Calculated properties

| Crystal | Symmetry | Theory | Result |
|---|---|---|---|
| alpha-ThSi2-type LaGe2 | - | r²SCAN | blueshift of the highest-frequency Raman-active mode under 1% linear compression 7.41 1/cm |
| Sr3Sc2Ge3O12 | Ia-3d | HSE06 | computed Eg 5.26 eV |